Simulation summary

At the LAK ΔSCF on r2SCAN geometries level, a Zn atom (with a share of the trapped electrons; neighbours O at 2.02, 2.04 and 2.08 Å; nearest metal In at 2.63 Å; 2.39 Å from the defect) at interstitial H (charge -1; as a hydroxyl; nearest metals Ga at 2.2 Å, Zn at 2.4 Å, Ga at 2.4 Å, In at 2.9 Å and Ga at 3.0 Å) in a-InGaZnO₄ (remark: not checked against measurements; a learned potential made the glass; metals trap two of the electrons, and in HSE06 such forms are almost never as stable as charge +1; includes a lasting rearrangement of the glass; without the cell's charged background, about 0.2 eV higher per unit of positive charge) shows a Zn 2p BE shift vs. mean Zn BE of the defect-free film of 0.25 eV.